Simulation summary

SnMn3(0001) (space group P63/mmc, no. 194) (8.5 Å film) was studied in DFT-PBE (remark: doubtful: it includes the strain energy of another functional's geometry), where its surface energy equals 1.5 J/m2.

Within DFT-PBEsol, Ga9InAl2N12 (space group Cm, no. 8) is found to have a volume of 12 Å^3/atom.

Sn3CuAu2 (space group P63/mcm, no. 193) was studied in DFT-PBEsol, where its unit-cell parameter a equals 7.356 Å and its c lattice constant equals 5.389 Å.

Within DFT-PBE, a Si_As center (next to 4 Al) in Al2GaPAs2 (space group P3m1, no. 156) (1 in 8) is found to have a calculated largest energy gap near the Fermi level of 1.061 eV and a calculated energy gap between occupied and unoccupied states of 0.000 eV.

Within PBEsol+D3(BJ), ordered Mg0.5Hg0.5S(11-20) (space group R3m, no. 160) (6.1 Å film) is found to have a surface energy of 0.7 J/m2.

A sheet of ScCl3 was studied in HSE03, where its calculated Eg equals 5.2 eV.

Within DFT (r2SCAN), ReNaO4(001) (space group I41/a, no. 88) (8.7 Å film) is found to have an electron affinity χ of 4.6 eV.

Within DFT-PBE, the (001) surface of NaLuO2 (space group I41/amd) (5.0 Å film) is found to have a calculated Eg of 2.8 eV.

Within MACE-MPA-0 (machine-learned potential), CeTe (space group Pm-3m, no. 221) is found to have a ΔHf of -1.3 eV atom⁻¹. As measured, CeTe (Fm-3m) has a formation enthalpy of -72 kcal/mol (298 K).

CuAu-ordered GaAs0.5P0.5 was studied in GFN1-xTB (tight binding), where its volume equals 23 Å^3/atom.

palladosilicide (Pd2Si) was studied in DFT-PBEsol, where its unit-cell parameter a equals 6.468 Å and its c lattice constant equals 3.449 Å. Measurements on Pd2Si (P-62m) find a = 6.49, c = 3.45 Å (C22 type).

Within DFT-PBE, Pd2GdP2(100) (space group I4/mmm, no. 139) (4.1 Å film) is found to have a surface energy of 1.1 J/m2.

Within DFT-PBE, an Al_Zn center in B2 ZnMn (space group Pm-3m, no. 221) (1 in 16) is found to have a D(E) averaged from about 0.4 eV below to about 0.4 eV above EF of 0.663 states/eV per atom, a cell spin magnetic moment of 0.000 Bohr magnetons and a max. atomic spin moment ms of 3.328 Bohr magnetons.

A neutral Se_Te center in MoSeTe (space group P-6m2, no. 187) (24-atom cell, from the pure elements) was studied in DFT (LDA), where its defect formation energy equals -0.8 eV.

Al5P4As (space group Imm2) was studied in DFT-PBEsol (remark: doubtful), where its effective mass of electrons equals 0.31 m₀.

Within DFT-PBEsol, MoTiN(100) (space group I-4m2, no. 119) (6.3 Å film) is found to have a work function Φ of 3.9 eV.